An arsenic atom occupying a sulfur lattice site in rhombohedral CsLaS2 in R-3m, #166 (1 in every 14 substituted) was studied in DFT (r2SCAN), where its computed largest spacing between adjacent energy levels near the Fermi level equals 1.401 eV and its computed energy of the lowest unoccupied state relative to the highest occupied state equals 0.447 eV. An arsenic atom occupying a silicon lattice site (site 1 of 3) in monoclinic Ru6ZnSi5 in C2/m, #12 (1 in every 10 substituted) was studied in DFT-PBEsol, where its substitution energy equals 1.4 eV. A bismuth atom occupying an antimony lattice site (site 3 of 3) in tetragonal Y2ZnSb4 in P-4m2, #115 (1 in every 16 substituted) was studied in hybrid DFT (HSE06), where its density of states within about 0.4 eV of the Fermi energy equals 0.242 states/eV per atom. the (11-20) trigonal ordered Sc0.5In0.5N surface in P3m1, #156 (film thickness 3.6 Å) was studied in hybrid DFT (HSE06), where its average nearest-neighbor distance equals 2.010 angstrom, its slab thickness between the outermost nuclei equals 1.827 angstrom and its min. internuclear distance equals 1.939 angstrom. Within DFT-PBEsol, a slab cut parallel to the (110) plane of MgY2Au (thickness ≈ 8 Å, Pd substituted for the outermost Au) is found to have a WF of 3.4 eV. The (10-11) surface of IrRhPd in P-3m1 (9.2 Å film) was studied in DFT (r2SCAN), where its γ_surf equals 2.2 J/m2. Ta2MoCN2 in Pm was studied in vdW-DF, where its V/N equals 12 A^3/atom. A 2D slab of rhombohedral CdCl2 in R-3m, #166 (2 monolayers) was studied in rev-vdW-DF2 (remark: doubtful), where its hole effective mass (harmonic mean over directions) equals 1.133 m0. Within DFT-PBEsol, tetragonal ordered Ta0.5Nb0.5Sn2 in I422, #97 is found to have a bulk modulus B0 of 110 GPa. Within hybrid DFT (HSE06), cubic Cu3Si in Pm-3m, #221 is found to have a computed band gap of 0.0 eV. Within HSE12s+SOC, the (110) tetragonal WIr2Al surface in P4/mmm, #123 (film thickness 10.0 Å) (remark: doubtful: it includes the strain energy of another functional's geometry) is found to have a γ_surf of 3.2 J/m2. the (110) tetragonal Sc3RhNi2 surface in P4/mmm, #123 (film thickness 6.6 Å) was studied in DFT-PBEsol, where its density of states within about 0.2 eV of the Fermi energy equals 0.695 states/eV per atom. Ir substituting for Os in OsHCl6 in C2/m (1 in 4) was studied in hybrid DFT (HSE06) (remark: doubtful), where its computed largest spacing between adjacent energy levels near the Fermi level equals 0.818 eV. Within DFT (r2SCAN), a zinc atom occupying a gallium lattice site (site 1 of 3) in tetragonal Sr2Pd3AuGa4 in P-4m2, #115 (1 in every 16 substituted) is found to have a substitution energy of 0.3 eV. Within DFT (r2SCAN), a neutral phosphorus vacancy in rhombohedral ordered GaP0.25As0.25Sb0.5 in R3m, #160 (32-site supercell, all Δμ = 0 relative to the elemental phases) (remark: doubtful: a label or description may not fit the structure that was computed) is found to have an E_form of 2.7 eV. Within DFT (LDA), Pd substituting for Ni in HfNi4Au in F-43m (1 in 16) is found to have a density of states within about 0.4 eV of the Fermi energy of 0.736 states/eV per atom. Within DFT (r2SCAN), the (001) orthorhombic V11Pt surface in Immm, #71 (film thickness 12.4 Å) is found to have a WF of 4.8 eV. Within DFT-PBEsol, orthorhombic ordered Ga2S2Te0.75Se0.25 in Pmm2, #25 is found to have a formation energy of -0.6 eV/atom. Within DFT (r2SCAN), a scandium atom occupying a tin lattice site in ilmenite-type CdSnO3 (1 in every 8 substituted) is found to have a cell length a of 5.481 angstrom, a c-axis lattice parameter of 14.96 angstrom, an average distance from the dopant site to its 6 nearest neighbors of 2.125 angstrom and a relative change in mean atomic volume of -0.221 %. Within DFT (r2SCAN), orthorhombic KHS in Pmc2_1, #26 is found to have a median of the energy distribution of optical transitions of 8.912 eV. Within DFT-PBEsol, a hafnium atom occupying a manganese lattice site in rhombohedral MnGa4 in R-3m, #166 (1 in every 6 substituted) is found to have a density of states within about 0.4 eV of the Fermi energy of 0.337 states/eV per atom, a spin polarization near EF of 10.30 %, a total spin moment ms of the cell of 0.765 μB and a largest local spin magnetic moment μ_spin of 0.611 μB. Within HISS, the (010) surface of SnGeTe2 in Cm (6.4 Å film) is found to have a conduction band minimum below the vacuum level of 4.2 eV. Within DFT (r2SCAN), monoclinic Ta6FeRu in C2/m, #12 is found to have a V/N of 16 A^3/atom. Within rev-vdW-DF2, β-Nb2C is found to have a computed band gap of 0.0 eV. Experiment gives NbC0.5 (alloy, orthorhombic) a band gap of 0 eV (a metal, no gap).